β-Si3N4(0001) with 6.0 Si-H and 6.0 NH per nm², band of the Si-H stretch of SiH bonded to three N (9 modes per cell), 1.5 nm² cell
functional: rev-vdW-DF2
mean length of the stretching bonds: 1.490 Å

clean Si(001)-(2×1), reaction AsH3(g) → AsH2* + H* (dissociative adsorption; AsH2 goes to the Si atom and H to the C atom) at the two atoms of one dimer (bare Si and bare C), 2.36 nm² cell
functional: r2SCAN+rVV10
remark: this method missed its lab check on barriers
activation barrier (from the adsorbed state): 0.62 eV
transition-state energy (relative to the separated reactants): -0.11 eV
reverse barrier: 2.48 eV

Rh(111)/Si-terminated 3C-SiC(111) coincidence interface containing C, most stable interstitial site, one solute atom per 0.75 nm², matched at 4:3 surface cells, rotated by 30°, SiC strained by 0.7% and 0.7%
functional: r²SCAN
remark: not checked against measurements; an idealized interface, with no sites tried inside the SiC
segregation energy from an interstitial site in bulk Rh (negative if bound): -0.39 eV

argutite (germanium dioxide), oxygen vacancy defect, charge +1, spin 1/2, about C2v symmetry, nucleus: Ge with 5 O at 1.82 to 1.90 Å, with the most spin, mean of 2 alike
functional: HSE
remark: this charge is never the stable one; the isotropic part lacks core polarization
isotropic ⁷³Ge hyperfine coupling a: -185 MHz
axial ⁷³Ge hyperfine coupling b (A∥ = a + 2b): -6.49 MHz